DFT results

bare Pt(111) surface, one impact of a neutral 6.8 eV Xe atom, impact at 45° to the surface normal on a slab at 0 K, incoming line at perpendicular distances of 1.84 and 1.91 Å from two uppermost Pt atoms, depth positive below the highest host atom and negative above | r²SCAN molecular dynamics (remark: one trajectory, not a mean) | distance from the projectile to the nearest atom at 113 fs: 2.29 Å | distance from the projectile to the nearest atom at 134.2 fs: 2.49 Å | distance from the projectile to the nearest atom at 189.1 fs: 2.58 Å | distance from the projectile to the nearest atom at 242.4 fs: 3.35 Å | distance from the projectile to the nearest atom at 295.2 fs: 3.93 Å | distance from the projectile to the nearest atom at 348.2 fs: 4.52 Å
fluorinated m-HfO2(-111) (18.3 F/nm²), one impact of a neutral 25 eV Ar atom, incident along the normal, aimed at a point 0.1 Å from the middle of the widest gap between the top atoms, on a line that passes 1.73 Å from F 1.0 Å above the top and 1.85 Å from F 0.3 Å above the top, slab at 0 K, depths below the host's highest atom, negative above it | r²SCAN molecular dynamics (remark: one trajectory, not a mean) | distance from the projectile to the nearest atom at 39 fs: 2.09 Å | distance from the projectile to the nearest atom at 48.8 fs: 1.94 Å | distance from the projectile to the nearest atom at 59.2 fs: 2.39 Å | distance from the projectile to the nearest atom at 69.4 fs: 2.95 Å | distance from the projectile to the nearest atom at 79.7 fs: 3.36 Å | distance from the projectile to the nearest atom at 90 fs: 3.75 Å
bare W(100) surface, one impact of a neutral 15 eV He atom, incident at 90° to the surface plane, undeflected path 0.81 and 1.67 Å from W atoms at the top and 1.5 Å below it, respectively, target temperature 0 K, depth increasing inward from the highest host atom | r²SCAN molecular dynamics (remark: one trajectory, not a mean) | distance from the projectile to the nearest atom at 0.5 fs: 3.52 Å | distance from the projectile to the nearest atom at 2.9 fs: 2.89 Å | distance from the projectile to the nearest atom at 5.3 fs: 2.27 Å | distance from the projectile to the nearest atom at 7.8 fs: 1.68 Å | distance from the projectile to the nearest atom at 10.6 fs: 1.23 Å | distance from the projectile to the nearest atom at 11.1 fs: 1.21 Å
bare Si(100), with buckled dimers (p(2×2)), one impact of a neutral 12 eV He atom, incident along the normal, aimed at a point 0.1 Å from the middle of the widest gap between the top atoms, on a line that passes 2.00 Å from Si 1.4 Å below the top and 0.10 Å from Si 2.7 Å below the top, slab at 0 K, depths below the host's highest atom, negative above it | r²SCAN molecular dynamics (remark: one trajectory, not a mean) | distance from the projectile to the nearest atom at 19.4 fs: 1.90 Å | distance from the projectile to the nearest atom at 23 fs: 2.46 Å | distance from the projectile to the nearest atom at 26.4 fs: 2.73 Å | distance from the projectile to the nearest atom at 29.8 fs: 2.75 Å | distance from the projectile to the nearest atom at 33.2 fs: 2.92 Å | distance from the projectile to the nearest atom at 36.5 fs: 3.22 Å
graphite(0001) surface, one impact of a neutral 5 eV Ar atom, impact at 60° to the surface normal on a slab at 0 K, incoming line at perpendicular distances of 1.74 and 1.03 Å from two uppermost C atoms, depth positive below the highest host atom and negative above | r²SCAN molecular dynamics (remark: one trajectory, not a mean) | distance from the projectile to the nearest atom at 88.4 fs: 2.74 Å | distance from the projectile to the nearest atom at 119.6 fs: 3.27 Å | distance from the projectile to the nearest atom at 135.2 fs: 3.40 Å | distance from the projectile to the nearest atom at 150.7 fs: 3.48 Å | distance from the projectile to the nearest atom at 181.9 fs: 3.81 Å
bare Cu(111), one impact of a neutral 15 eV Ar atom, incident along the normal, aimed at a point 0.1 Å from the highest Cu atom, on a line that passes 0.10 Å from Cu at the top and 1.36 Å from Cu 2.1 Å below the top, slab at 0 K, depths below the host's highest atom, negative above it | r²SCAN molecular dynamics (remark: one trajectory, not a mean) | distance from the projectile to the nearest atom at 79.2 fs: 3.42 Å | distance from the projectile to the nearest atom at 98 fs: 3.90 Å | distance from the projectile to the nearest atom at 116.7 fs: 4.42 Å
monolayer of MoS2, one impact of a neutral 5 eV H atom, incident along the normal, aimed at a point 0.1 Å from the highest Mo atom, on a line that passes 1.77 Å from S at the top and 1.80 Å from S at the top, slab at 0 K, depths below the host's highest atom, negative above it | r²SCAN molecular dynamics (remark: one trajectory, not a mean) | distance from the projectile to the nearest atom at 12.3 fs: 1.46 Å | distance from the projectile to the nearest atom at 14.5 fs: 1.70 Å | distance from the projectile to the nearest atom at 16.6 fs: 1.90 Å | distance from the projectile to the nearest atom at 18.7 fs: 2.26 Å | distance from the projectile to the nearest atom at 20.8 fs: 2.71 Å | distance from the projectile to the nearest atom at 22.9 fs: 3.22 Å